Calculated properties

| crystal | symmetry | case | functional | remark | isotropic hyperfine coupling constant of ¹⁷⁷Hf [MHz] | ¹⁷⁷Hf dipolar HFC A_dip (A∥ = A_iso + 2A_dip) [MHz] |
|---|---|---|---|---|---|---|
| monoclinic HfO2 | P2_1/c | substitutional barium impurity at the hafnium site paired with a substitutional tungsten impurity at the hafnium site (BaHf–WHf), charge -2, spin 1, about C1 symmetry, nucleus: Hf with 7 O at 2.04 to 2.24 Å, 3.35 Å from the atom with the most spin | PBEsol on HSE06 geometries | hardly checked against measurements for such a metal; the isotropic part lacks core polarization | 10.4 | 0.28 |